In24IrAs7Se24 (Cm)
functional: r²SCAN+rVV10
formation energy: -0.51 eV per atom